- Cu6O8Zn [Fm-3m, No. 225], under uniaxial strain of -1% in the [111] direction: OFR2 calculated energy band gap 0.00 eV
- Ca2Pt [Fm-3m, No. 225]: PBEsol+SOC calculated energy band gap 0.00 eV
- Cu4PbS4Se2Sn [Cm, No. 8]: PBEsol calculated energy band gap 0.00 eV
- CdLa2NiO6 [R-3, No. 148]: PBEsol calculated energy band gap 1.21 eV
- FeCo6Ge [P-6m2]: HISS calculated energy band gap 0.00 eV
- GaO3Sb [Pm-3m, No. 221]: WC calculated energy band gap 0.88 eV
- Ge5S7Sn2 [R-3m, No. 166]: HSE06 calculated energy band gap 0.00 eV
- GaInP2 [P3m1, No. 156], biaxially strained by +0.75% in the (0001) plane: HSE06 calculated energy band gap 1.39 eV; vs expt.: unstrained Ga0.5In0.5P (alloy, F-43m): band gap = 1.9 eV (298 K, direct, random alloy (disordered Ga/In))